AgGa₅S₈ (silver gallium sulfide) [P4̄2m] | r2SCAN meta-GGA | bandgap pressure coefficient αP: 42.3 meV/GPa | calculated change in band gap per unit volumetric strain: -1.83 eV | calculated change in the smallest direct energy gap per unit volumetric strain: -2.03 eV | bulk modulus: 43.3 GPa
Fr₂AgAlF₆ (francium silver aluminum fluoride) [Fm3̄m] | r2SCAN meta-GGA | bandgap pressure coefficient αP: 19.0 meV/GPa | calculated change in band gap per unit volumetric strain: -0.96 eV | calculated change in the smallest direct energy gap per unit volumetric strain: -0.96 eV | bulk modulus: 50.4 GPa
LaScO₃ (lanthanum scandium oxide) [I4/mcm] | r2SCAN meta-GGA | bandgap pressure coefficient αP: -2.5 meV/GPa | calculated change in band gap per unit volumetric strain: 0.42 eV | calculated change in the smallest direct energy gap per unit volumetric strain: 0.42 eV | bulk modulus: 165 GPa
Ba₂HfS₂Se₂ [I4/mmm] | r2SCAN+rVV10 | bandgap pressure coefficient αP: -48.1 meV/GPa | calculated change in band gap per unit volumetric strain: 2.87 eV | calculated change in the smallest direct energy gap per unit volumetric strain: 2.87 eV | bulk modulus: 59.7 GPa